DFT results

When the recoil ejection of W from the surface of initially clean W(110) surface with Cl at a coverage of 4.7 × 10¹⁴ cm⁻² (kick along the outward normal to the W atom, which has 10 W-W and 2 W-Cl bonds to the surface and lies 1.83 Å below the highest atom, 0.85 nm² cell at 0 K, one trajectory after a recoil of 13.31 eV) is calculated with r²SCAN molecular dynamics, the instantaneous Ek of W in the surface-normal direction at 158.46 fs is 1.52 eV, the instantaneous Ek of W in the surface-normal direction at 203.11 fs is 1.03 eV, the instantaneous Ek of W in the surface-normal direction at 252.23 fs is 0.74 eV, the instantaneous Ek of W in the surface-normal direction at 314.75 fs is 0.61 eV and the instantaneous Ek of W in the surface-normal direction at 377.26 fs is 0.56 eV.